Simulation summary

crystal  space group  case  theory  remark  pair binding energy (positive = bound) for (Nb_Hf-N_i)³⁻ from Nb_Hf⁰ + N_i³⁻ [eV]
monoclinic HfO2  P21/c  Nb on Hf's site next to interstitial N  PBE0  Nb_Hf–N_i(-3) can rearrange into a lower defect; Nb_Hf–N_i can rearrange into a lower defect; N_i(-3) can rearrange into a lower defect; the host may rearrange around N_i(-3); N_i can rearrange into a lower defect  0.41